Computed values

Compound & Symmetry & System & Theory & Remark & net magnetic moment of the simulation cell (spin only) [μB] & Highest spin moment of any atom [μB] \\
\hline
K$_{3}$SbSe$_{4}$ & #161 & Sn substituting for Sb, 1 in 4 & RPBE+D3 & doubtful: the moment doesn't fit the electron count, so bands are partly filled on this k-mesh & 0.796 & 0.128 \\